{"formula": "Zr₂Co₂Sn", "sg": "P4/mbm", "xc": "GGA-PBEsol", "density of states within about 0.2 eV of the Fermi level [states/eV per atom]": 0.807}
{"formula": "HfTiMoCu", "sg": "P4mm", "case": "(110) surface, 6.9 Å film", "xc": "HSE", "density of states within about 0.2 eV of the Fermi level [states/eV per atom]": 0.728}
{"formula": "(0 1 0) TiAl₅ surface", "sg": "C2/m", "case": "17.1 Å film", "xc": "GGA-PBEsol", "density of states within about 0.2 eV of the Fermi level [states/eV per atom]": 0.590}
{"formula": "(112̄0) ZrV₃C₄ surface", "sg": "R3̄m", "case": "6.0 Å film", "xc": "GGA-PBEsol", "density of states within about 0.2 eV of the Fermi level [states/eV per atom]": 0.504}
{"formula": "Y3C2", "sg": "P-3m1", "case": "(11-20) surface, 3.6 Å film", "xc": "GGA-PBEsol", "remark": "doubtful: the cell may not be fully relaxed", "density of states within about 0.2 eV of the Fermi level [states/eV per atom]": 0.748}
{"formula": "YCo₂Si₂", "sg": "I4/mmm", "xc": "LDA", "density of states within about 0.2 eV of the Fermi level [states/eV per atom]": 0.619}
{"formula": "(0 0 1) MnP-type RhGe surface", "case": "12.9 Å film", "xc": "GGA-PBEsol", "density of states within about 0.2 eV of the Fermi level [states/eV per atom]": 0.467}
{"formula": "(1 1 0) NbWO₄ surface", "sg": "I4₁md", "case": "7.3 Å film", "xc": "r²SCAN", "density of states within about 0.2 eV of the Fermi level [states/eV per atom]": 0.185}
{"formula": "InGa₂Te₄", "sg": "I4̄2m", "xc": "vdW-DF3-opt1", "density of states within about 0.2 eV of the Fermi level [states/eV per atom]": 0.360}
{"formula": "(1 0 1) SrY₄In₅ surface", "sg": "P4/mmm", "case": "11.1 Å film", "xc": "r2SCAN+SOC", "remark": "doubtful", "density of states within about 0.2 eV of the Fermi level [states/eV per atom]": 0.738}
{"formula": "(1 1 0) SrLa₂ surface", "sg": "I4/mmm", "case": "5.3 Å film", "xc": "r²SCAN", "remark": "doubtful", "density of states within about 0.2 eV of the Fermi level [states/eV per atom]": 1.633}
{"formula": "PtCuAl", "case": "(110) film, about 8 Å thick, with Ag for the outermost Cu", "xc": "HISS", "density of states within about 0.2 eV of the Fermi level [states/eV per atom]": 0.299}
{"formula": "(0 0 1) Y₂InN surface", "sg": "Cmcm", "case": "12.0 Å film", "xc": "r²SCAN", "density of states within about 0.2 eV of the Fermi level [states/eV per atom]": 0.575}
{"formula": "(0 0 1) Nb₆Mo₅Rh surface", "sg": "Immm", "case": "6.8 Å film", "xc": "HSE", "density of states within about 0.2 eV of the Fermi level [states/eV per atom]": 0.924}
{"formula": "Ba₂Zn", "sg": "I4/mmm", "xc": "HSE", "density of states within about 0.2 eV of the Fermi level [states/eV per atom]": 0.884, "mean Fermi velocity [10⁵ m/s]": 4.781}
{"formula": "Ba₂O", "sg": "P4/nmm", "xc": "AM05", "density of states within about 0.2 eV of the Fermi level [states/eV per atom]": 0.690}